Calculated properties

Formula; Case; Functional; Remark; Local magnetic moment on the Nb atom from Hirshfeld partitioning [μB]; Total magnetic moment [μB]
one Nb atom on free-standing graphene with a six-atom hole (one ring); where it lands; r²SCAN+rVV10; the spin state depends on the k-mesh; 1.58; 1
one Nb atom on defect-free freestanding single-layer GaS; transition-state structure for through-plane migration across the sheet; r²SCAN+rVV10; "the spin state depends on the k-mesh; the top is a crossing of two electronic states; the highest hop lies on one face, not in the crossing"; 3.53; 3